Simulation summary

With r2SCAN+rVV10, we obtain for monoclinic Cs$_3$TlBr$_4$ (P2/c) a mean Bader effective charge Q$_B$ of Cs of 0.83 e, a mean Bader effective charge Q$_B$ of Tl of 0.68 e and a mean Bader effective charge Q$_B$ of Br of -0.79 e.
With r²SCAN, we obtain for CaYRh2In4 (Amm2) a mean Bader effective charge Q$_B$ of Ca of 1.36 e, a mean Bader effective charge Q$_B$ of Y of 1.67 e, a mean Bader effective charge Q$_B$ of Rh of -1.33 e and a mean Bader effective charge Q$_B$ of In of -0.09 e.
Calculations on monoclinic Ag$_3$P$_{11}$ (Cm) with r²SCAN yield a mean Bader effective charge Q$_B$ of Ag of 0.23 e and a mean Bader effective charge Q$_B$ of P of -0.06 e.
With r2SCAN+U, we obtain for orthorhombic AgNiF$_3$ (Cmcm) a mean Bader effective charge Q$_B$ of Ag of 0.80 e, a mean Bader effective charge Q$_B$ of Ni of 1.48 e and a mean Bader effective charge Q$_B$ of F of -0.76 e.
Calculations on monoclinic InSbS$_4$ (P2/m) with r2SCAN+rVV10 yield a mean Bader effective charge Q$_B$ of In of 1.43 e, a mean Bader effective charge Q$_B$ of Sb of 1.70 e and a mean Bader effective charge Q$_B$ of S of -0.78 e.
With r2SCAN+rVV10, we obtain for triclinic K$_2$As$_2$Se$_3$S (P1) a mean Bader effective charge Q$_B$ of K of 0.82 e, a mean Bader effective charge Q$_B$ of As of 0.60 e, a mean Bader effective charge Q$_B$ of Se of -0.65 e and a mean Bader effective charge Q$_B$ of S of -0.88 e.
With r2SCAN+rVV10, we obtain for orthorhombic Sr$_2$LaGaSe$_5$ (Cmc2$_1$) a mean Bader effective charge Q$_B$ of Sr of 1.53 e, a mean Bader effective charge Q$_B$ of La of 1.82 e, a mean Bader effective charge Q$_B$ of Ga of 1.00 e and a mean Bader effective charge Q$_B$ of Se of -1.18 e.
With r²SCAN, we obtain for tetragonal Mg$_9$InAl$_2$ (P4/mmm) a mean Bader effective charge Q$_B$ of Mg of 1.19 e, a mean Bader effective charge Q$_B$ of In of -3.16 e and a mean Bader effective charge Q$_B$ of Al of -3.79 e.
With r²SCAN, we obtain for orthorhombic Ni$_5$Pt$_7$ (Cmmm) a mean Bader effective charge Q$_B$ of Ni of 0.41 e and a mean Bader effective charge Q$_B$ of Pt of -0.29 e.
Calculations on hexagonal Ca$_2$RuAl$_3$ (P6$_3$/mmc) with r²SCAN yield a mean Bader effective charge Q$_B$ of Ca of 1.29 e, a mean Bader effective charge Q$_B$ of Ru of -3.10 e and a mean Bader effective charge Q$_B$ of Al of 0.17 e.
Calculations on Y$_3$Fe$_2$Al$_3$O$_{12}$ garnet with r2SCAN+U yield a mean Bader effective charge Q$_B$ of Y of 2.27 e, a mean Bader effective charge Q$_B$ of Fe of 1.97 e, a mean Bader effective charge Q$_B$ of Al of 2.55 e and a mean Bader effective charge Q$_B$ of O of -1.53 e.
Calculations on C10H22O4 (P21/c) with r2SCAN+rVV10 yield a mean Bader effective charge Q$_B$ of C of 0.21 e, a mean Bader effective charge Q$_B$ of H of 0.12 e and a mean Bader effective charge Q$_B$ of O of -1.20 e.